First-principles data

Q: What does SevenNet-l3i5 (machine-learned potential) give for the (11-20) surface plane of trigonal Y2HfN3 in P-3m1 (10.0 Å film)?
A: The surface energy is 1.7 J/m2.

Task: estimate the DD-RSH-CAM result for GeSe2 in Fdd2.
Answer: calculated band gap 2.8 eV
When GeSe2 (amorphous) is measured, the optical gap is 2.1 eV (298 K).